Computed values

amorphous TiO2 with 4.1 OH per nm², carrying the product of O-H* + Mo(PhEt)2 → O-Mo(PhEt)(PhEt·H)*, reaction Mo(PhEt)(PhEt·H)* + H2 → Mo(PhEt·H)(H2)* + PhEt (with the co-reactant's H-H bond parted), 1.46 nm² cell | rev-vdW-DF2//r²SCAN+rVV10 (remark: not checked against measurements; a higher saddle may lie on the way; a lower path may exist; an unconfirmed saddle; its electronic state is in doubt; one patch of a glass that a learned potential made; the precursor's own reaction is doubtful) | activation barrier (from the adsorbed state): 1.39 eV | transition-state energy (relative to the separated reactants): 1.30 eV
amorphous MoO$_3$ slab with a surface OH density of 4.1 per nm², modeling the native oxide on molybdenum, reaction O-[C4H12NSi]* + MoO2Cl2 → O-MoO2Cl* + [C4H12NSi]Cl at a full inhibitor layer of bis(dimethylamino)dimethylsilane (bound by SiMe2(NMe2)2 + H* → SiC4H12N* + C2H7N; 2.0 per nm²), less one molecule per cell,, lateral cell area: 1.46 nm² | r²SCAN+rVV10 (remark: one patch of a glass that a learned potential made) | reacting Si-Cl distance at the transition state: 2.39 Å | reacting Mo-O distance at the transition state: 2.20 Å | reacting Si-O distance at the transition state: 1.97 Å | reacting Mo-Cl distance at the transition state: 2.65 Å
clean Mo(110) surface, reaction Ru(tmm)(CO)3 → Ru(tmm)(CO)2* + CO* (Ru(tmm)(CO)3 = tricarbonyl(trimethylenemethane)ruthenium) at a full inhibitor layer of aniline (bound by aniline → C6H6N* + ½ H2; 2.6 per nm²), 1.54 nm² periodic slab, gas held at 10 Pa | transition-state theory on r²SCAN+rVV10 (remark: not checked against measurements; from a constrained structure, not a true saddle; the inhibitors move aside, over an unknown barrier; the top may be a constrained point on the way into the layer; with estimated vibrations) | log10 of the rate constant of the reaction from the adsorbed state in s⁻¹ (250 °C): 2.0
bare TiN(100), reaction [C6H6N]* + Si2Cl6 → Cl* + [C6H6N]Si(SiCl3)Cl2 at a full inhibitor layer of aniline (bound by aniline → C6H6N* + ½ H2; 4.5 per nm²), 1.78 nm² cell, gas at 10 Pa | transition-state theory on r²SCAN+rVV10 (remark: not checked against measurements; a higher saddle may lie on the way; its electronic state is in doubt; other bonds change too; with estimated vibrations) | log10 of the net rate per site in s⁻¹, ignoring competing reactions (250 °C): -22.7 | log10 of the net rate per site in s⁻¹, ignoring competing reactions (400 °C): -18.0 | log10 of the net rate per site in s⁻¹, ignoring competing reactions (550 °C): -14.9
NH$_2$-terminated α-cristobalite SiO$_2$(101) (4.9 NH$_2$/nm²), reaction N-H* + Hf(NEtMe)4 → N-Hf(NEtMe)3* + HNEtMe (Hf(NEtMe)4 = tetrakis(ethylmethylamido)hafnium), 1.63 nm² periodic slab, gas held at 10 Pa | transition-state theory on rev-vdW-DF2//r²SCAN+rVV10 (remark: this method missed its lab check on sticking probabilities; the slab has a lower form; the surface is metastable, as it has a lower form) | log10 of the net rate per site in s⁻¹, ignoring competing reactions (150 °C): -1.5 | log10 of the net rate per site in s⁻¹, ignoring competing reactions (250 °C): -2.3 | log10 of the net rate per site in s⁻¹, ignoring competing reactions (350 °C): -2.8 | log10 of the net rate per site in s⁻¹, ignoring competing reactions (450 °C): -3.1
bare Cu(111), reaction [C6H6N]* + TiI4 → I* + [C6H6N]TiI3 at a full inhibitor layer of aniline (bound by aniline → C6H6N* + ½ H2; 5.4 per nm²), 1.48 nm² cell, gas at 10 Pa | transition-state theory on optB88-vdW//r²SCAN+rVV10 (remark: not checked against measurements; a lower path may exist; from a constrained structure, not a true saddle; with estimated vibrations) | log10 of the rate constant of the reaction from the adsorbed state in s⁻¹ (400 °C): -34.5
bare c-TaN(100) (distorted), reaction EtOH → OEt* + H* (by O-H scission, on the surface's metal atoms; EtOH = ethanol), lateral cell area: 1.54 nm² | optB88-vdW//r²SCAN+rVV10 (remark: r2SCAN+rVV10 missed its lab check on barriers; a structure isn't fully relaxed; its electronic state is in doubt; the ideal slab's distortion is peculiar to this cell) | activation barrier (from the adsorbed state): 0.73 eV | transition-state energy (relative to the separated reactants): -0.45 eV
bare W(110), trichloro(cyclopentadienyl)hafnium adsorbed on a full inhibitor layer of aniline (bound by aniline → C6H6N* + ½ H2; 2.7 per nm²), less one molecule per cell,, 1.48 nm² cell | transition-state theory on optB88-vdW//r²SCAN+rVV10 (remark: not checked against measurements; with estimated vibrations) | Arrhenius activation energy of molecular desorption (250 °C): 1.43 eV | log10 of the rate constant of molecular desorption in s⁻¹ (150 °C): 1.6 | log10 of the rate constant of molecular desorption in s⁻¹ (250 °C): 4.9 | log10 of the rate constant of molecular desorption in s⁻¹ (350 °C): 7.1
Si(100)-(2×1), with one OH and one H on each dimer, and every OH on the same side of the row, reaction O-H* + HfCp(NMe2)3 → O-Hf(C5H5)(NMe2)2* + HNMe2 (HfCp(NMe2)3 = (cyclopentadienyl)tris(dimethylamido)hafnium), 1.18 nm² cell | optB88-vdW//r²SCAN+rVV10 (remark: not checked against measurements) | reaction energy (from the separated reactants to the adsorbed products): -1.95 eV | reaction energy (from the separated reactants to the separated products): -1.42 eV | reaction energy (from the separated reactants to the separated products, with the surface annealed): -1.67 eV | desorption energy of the gaseous product: 0.53 eV
aminated monoclinic HfO$_2$(001) with 3.8 × 10¹⁴ cm⁻² bridging NH$_2$ and 3.8 × 10¹⁴ cm⁻² bridging OH, reaction MoOCl4 → MoOCl3* + Cl*, 1.06 nm² periodic slab, gas held at 10 Pa | transition-state theory on HSE06-D3(BJ)//r²SCAN+rVV10 (remark: r2SCAN+rVV10 missed its lab check on sticking probabilities; the product can fall back, so it assumes a further step that takes 1 s; the saddle may be that of another motion; the slab has a lower form) | log10 of the net rate per site in s⁻¹, ignoring competing reactions (150 °C): 3.9 | log10 of the net rate per site in s⁻¹, ignoring competing reactions (250 °C): 2.9 | log10 of the net rate per site in s⁻¹, ignoring competing reactions (350 °C): 0.4 | log10 of the net rate per site in s⁻¹, ignoring competing reactions (450 °C): -1.6
amorphous Si$_3$N$_4$ surface with 4.3 NH$_2$ nm⁻² and 4.3 NH nm⁻², reaction [C4H10O3Si]H* + MoCl5 → [C4H10O3Si]MoCl4* + HCl at a full inhibitor layer of butyltrihydroxysilane (bound by Si(nBu)(OH)3 + NH2* → SiC4H11O3* + NH3; 3.4 per nm²), lateral cell area: 1.16 nm² | r²SCAN+rVV10 (remark: not checked against measurements; from a constrained structure, not a true saddle; its edge-sharing tetrahedra may be unusually reactive; one patch of a glass that a learned potential made; the slab has a lower form) | transition-state energy (relative to the separated reactants): 0.28 eV
Ru(0001), with a quarter layer of O in hcp hollows (2×2), reaction HfCl4 → HfCl3* + Cl* at a full inhibitor layer of butanethiol (bound by BuSH → C4H9S* + ½ H2; 5.7 per nm²), 1.76 nm² cell | r²SCAN+rVV10 (remark: the inhibitors move aside, over an unknown barrier) | Bader charge of the reacting Ru atom at the transition state: 0.40 e | Bader charge of the reacting O atom at the transition state: -1.14 e | Bader charge of the reacting Hf atom at the transition state: 2.45 e | Bader charge of the reacting Cl atom at the transition state: -0.50 e